Simulation summary

Task: estimate the ωB97M-V//r²SCAN+rVV10 result for the reaction NH3(g) → NH2* + H* (dissociative adsorption; NH2 goes to the Ga atom and H to the N atom) at two bonded surface atoms (bare Ga and bare N) on GaN (10-10) (clean surface, in-plane strain −1.5%) (slab model with a 1.28 nm² lateral cell) (remark: not checked against measurements; a state may be no true minimum).
Answer: product energy referenced to the separated reactants -2.05 eV

Task: estimate the LDA result for polar Pca2₁ orthorhombic ZrO2 ((011) film, +2% biaxial strain, homogeneous switching with exchange of the polar and spacer layers) (remark: not checked against measurements).
Answer: polarization reversal barrier 46.1 meV per formula unit and spontaneous polarisation along c, taken as half the switched charge 51.9 μC cm⁻²

Task: estimate the r²SCAN+rVV10 result for a single Mn adatom on Cu(100) under 1.5% of biaxial tension (remark: this method missed its lab check on metal adatoms).
Answer: adatom binding energy relative to the free atom (negative = bound) -2.840 eV

Task: estimate the HSE06 result for an Al-for-Si substitution (AlSi) in β-SiC (net spin moment: 1 μB for charge 0, 0 μB for charge -1).
Answer: generalised configuration coordinate offset ΔQ between the 0 and -1 charge states 0.61 amu^½ Å and maximum atomic displacement between charge states 0 and -1 0.06 Å